| crystal | case | theory | remark | result |
|---|---|---|---|---|
| unpassivated Ge(111)-2×2 surface with germanium adatoms | reaction PCl3(g) → PCl2* + Cl* (dissociative adsorption; PCl2 goes to the Ge adatom and Cl to the Ge rest atom) at an adatom and the nearest rest atom (bare Ge and bare Ge), 1.66 nm² simulation cell | transition-state theory on HSE06-D3(BJ)//r²SCAN+rVV10 | r2SCAN+rVV10 missed its lab check on barriers; a barrierless path may exist | decadic logarithm of the rate per available site in 1/s, from the gas phase over the barrier, at 1 Torr and 300 °C -0.3; decadic logarithm of the rate per available site in 1/s, from the gas phase over the barrier, at 1 Torr and 400 °C 0.0; decadic logarithm of the rate per available site in 1/s, from the gas phase over the barrier, at 1 Torr and 500 °C 0.2; log10 of the rate constant in s⁻¹ from the adsorbed state at 300 °C 4.0; log10 of the rate constant in s⁻¹ from the adsorbed state at 400 °C 5.2; log10 of the rate constant in s⁻¹ from the adsorbed state at 500 °C 6.0 |
| amorphous SiO$_{2}$ surface bearing 4.1 OH per square nanometer | etch step (*O)2SiF2 + ClF3(g) → (*O)SiF3 + *OClF2 (ClF3 breaking the Si-O back bond; once the site has reacted with 1 HF), site: Si, initial bonds: F 1.57 Å, F 1.58 Å, O 1.60 Å, O 1.61 Å, bond broken: 1.61 Å, cell area: 1.45 nm² | transition-state theory on HSE06-D3(BJ)//r²SCAN+rVV10 with a ωB97M-V cluster correction | r2SCAN+rVV10 missed its lab check on barriers; a higher saddle may lie on the way; a lower path may exist; one patch of a glass that a learned potential made; one site of one small amorphous model; the surface is metastable, as it has a lower form | log base 10 of the number of barrier crossings per second per open site from the gas at 25 °C and 1 Torr -2.6; log base 10 of the number of barrier crossings per second per open site from the gas at 250 °C and 1 Torr -1.4; log base 10 of the number of barrier crossings per second per open site from the gas at 600 °C and 1 Torr -0.6; log10 of the rate constant in s⁻¹ for reaction from the adsorbed state at 25 °C 2.6; log10 of the rate constant in s⁻¹ for reaction from the adsorbed state at 250 °C 6.5; log10 of the rate constant in s⁻¹ for reaction from the adsorbed state at 600 °C 8.6 |
| H-covered Si(110) with one adatom bound to each topmost Si | etch step (*Si)(*SiH)2Si• + CH3Cl(g) → (*Si)(*SiH)2SiCl + CH3(g) (the dangling bond taking Cl from CH3Cl), lateral cell size: 1.25 nm² | transition-state theory on RPBE//r²SCAN+rVV10 | r2SCAN+rVV10 missed its lab check on barriers; semilocal DFT tends to lower or remove radicals' barriers | log base 10 of the number of barrier crossings per second per open site from the gas at 25 °C and 1 Torr -5.7; log base 10 of the number of barrier crossings per second per open site from the gas at 250 °C and 1 Torr -1.9; log base 10 of the number of barrier crossings per second per open site from the gas at 600 °C and 1 Torr 0.4 |
| (0001)-oriented β-Si$_{3}$N$_{4}$ capped with Cl and NH at respective areal densities of 6.0 and 6.0 per nm² | etch step (*N)2(*NH)SiCl + H2O(g) → (*N)(*NH)SiCl(OH) + *NH (H2O breaking the Si-N back bond (to *N)), lateral cell size: 1.50 nm² | transition-state theory on HSE06-D3(BJ)//r²SCAN+rVV10 with a CCSD(T) cluster correction | r2SCAN+rVV10 missed its lab check on barriers | log base 10 of the number of barrier crossings per second per open site from the gas at 25 °C and 1 Torr -38.1; log base 10 of the number of barrier crossings per second per open site from the gas at 250 °C and 1 Torr -21.0; log base 10 of the number of barrier crossings per second per open site from the gas at 600 °C and 1 Torr -11.8; log10 of the rate constant in s⁻¹ for reaction from the adsorbed state at 25 °C -31.9 |